formula, space group, system, method, remark, result
Al3InP4, "P-43m, cubic", "silver interstitial (Ag_i), atomically ordered alloy", r2SCAN with HSE06 band edges, a lower state may be missing, highest stable charge 1 e; lowest stable charge 0.00 e
first transition state in the aqueous cleavage of the Si-O bond of SiH(SiH3)2-OH (a cluster model of silicon) by OH⁻, -, "3 further explicit waters, etchant at 1 mol/L, associative path; at this point: Si-O forms", B3LYP-D4/C-PCM, -, Si-O distance (bond to the leaving group) 1.677 Å; magnitude of the imaginary frequency 82 cm-1; Si-O distance (forming bond) 2.826 Å; angle between the forming bond and the bond to the leaving group 70 degrees